crystal  symmetry  system  functional  result
Al₂SbAs  P-4m2, #115  -  DFT-r2SCAN  maximum zone-centre phonon frequency ω_max of the modelled cell 375.0 cm^-1; mixing enthalpy with respect to F-43m AlAs and F-43m AlSb 39.75 meV atom⁻¹
SnBiSbTe4  -  sheet  DFT-PBE  ionization potential 5.09 eV
AlNb₄C₃ MAX phase  -  Hf replacing Nb (Hf_Nb) (3-fold site), 12.5% Hf substitution  DFT-PBE  density of states within about 0.4 eV of the Fermi energy 0.249 states/eV per atom
AlIn₃Sc₂N₆  P2/m, #10  -  DFT-r2SCAN  mixing enthalpy with respect to P2/m Sc₅AlN₆ and P2/m In₅AlN₆ 40.75 meV atom⁻¹